Calculated properties

At the r2SCAN level, Br_I in Mo3S3I in R-3, rhombohedral (1/4 substitution) shows a ΔE_sub of -0.51 eV.